Simulation summary

compound; symmetry; case; functional; result
Hf4CAs4; I4/mmm; -; PET-OMat-S (machine-learned potential); incompressibility 85 GPa
CsRbPtCl6; F-43m; at 6 GPa; HSE06@PBE; calculated E_gap 2.84 eV
GaAlAsBi; I212121; +1% biaxial strain in the (001) plane; GGA-PBEsol; average volume per atom 27.2 Å³/atom
TlReS₄; I4₁/amd; -; GGA-PBEsol; effective mass of electrons 0.70 m₀
CaPbHf₂O₆; P4/mmm; in the unit cell of SrPbHf₂O₆; GGA-PBEsol; calculated minimum direct energy gap 2.950 eV
MgScAlO₄; R3m; biaxial ε_∥ = +0.5%, (0001) plane; GGA-PBE; average volume per atom 11.1 Å³/atom
Al₄PAs₃; Amm2; -; GGA-PBE; average volume per atom 22.8 Å³/atom
CuAlCl₄; P4̄2c; shear strain of +3% between the [001] and [110] directions; PET-OMat-S (machine-learned potential); "ΔE vs. the undeformed cell 0.762 meV/atom; shear stress 0.304 GPa"